DFT results

crystal  space group  system  method  remark  result
delafossite KCeS2  -  point defect La_{Ce}, substituted fraction x = 1/7  HSE06 hybrid DFT  -  computed HOMO-LUMO gap 2.691 eV; total magnetic moment per cell 6 Bohr magnetons; maximum spin magnetic moment on a single atom 0.980 Bohr magnetons
YScAgCu  P4mm  neutral point defect Ag_{Y}, 32 atoms per supercell, pure elements as reference  optB86b-vdW  doubtful: it includes the strain energy of another functional's geometry  E_form 0.68 eV
Sn3Ge5Se5Te3  Pm  neutral point defect V_{Sn} (next to 3 Se), 32 atoms per supercell, pure elements as reference  DFT-LDA  doubtful: it includes the strain energy of another functional's geometry  E_form 2.10 eV
ThOs2  Fd-3m  -  LDA+SOC  -  electronic density of states near the Fermi level (within about 0.4 eV) 0.986 states/eV per atom